- AlN, defect pair of a Mg-on-Al substitution and a Zn-on-Al substitution, charge -1, spin 1/2, about Cs symmetry, nucleus: N with 4 Al at 1.88 to 1.90 Å, 2.95 Å from the atom with the most spin, mean of 2 alike: PBEsol on HSE06 geometries (remark: the sign means little, as η is near 1) ¹⁴N quadrupole coupling constant e²qQ/h 0.15 MHz